{"compound": "Si-terminated (0001) surface of 4H-SiC with one hydrogen atom adsorbed on each terminal Si", "system": "Si atom (in C3H9Si; bonded to 3 C, and to Si of the surface) of the adsorbed product of the step Si-H* + SiMe3(NMe2) → Si-SiMe3* + HNMe2, coverage = 1.02/nm2", "method": "r2SCAN+rVV10", "remark": "the product may have lower forms", "bond distance R(Si–C) [Å]": 1.88, "silicon–silicon bond length to the surface [Å]": 2.49, "height along the surface normal, measured from the adsorbate-free slab's topmost heavy atom [Å]": 2.6}